First-principles data

When RbAu(IO3)4 (C2) is calculated with DFT-r2SCAN, the specific heat cv at 298 K is 0.356 kJ/(kg K).